First-principles data

1. triclinic Tl5(HPO3)(PO4) (space group P1, #1): r²SCAN+rVV10 mean refractive index change per unit pressure 81.54 10⁻³ per GPa, highest AO figure of merit for longitudinal acoustic waves 212.7 10⁻¹⁵ s³/kg, maximum n⁷p²/(ρv) for Brillouin scattering 1600.7 10⁻⁹ m² s/kg